gaseous ReH3⁻, quartet, anion of: rhenium trihydride; ωB97X-D3(BJ) (remark: the ion may have a lower form); shortest Re–H bond length (central atom to ligand): 1.693 angstrom; center-to-ligand d_max(Re–H): 1.808 angstrom; minimum H-Re-H angle: 69 degrees; θ_max(H–Re–H): 145 degrees